DFT results

We ran PBE on Mn3IrCu2Al6 [P2/m] (at 4.5 GPa) and found that its volume is 13 Å³/atom.
When ZnPtOSe [R3m, #160] is calculated with PBEsol, the volume is 15 Å³/atom.
We ran PBE on AlGaIn4P6 [Cm, #8] and found that its volume is 25 Å³/atom.
We ran PBE on CrZr2B2 [P4/mbm, #127] (collinear AFM, moments changing sign from one (100) plane to the next) and found that its volume is 13 Å³/atom.